* Pd impurity at the (11-22) symmetric tilt boundary with [1-100] tilt axis in hexagonal close-packed Ru, solute coverage of one atom per 0.95 nm²: DFT-r2SCAN (remark: not checked against measurements; the host has moments that may be an artifact) surface segregation energy from a substitutional site in bulk Ru, solute at its most stable site on either fracture surface (negative if bound) -1.24 eV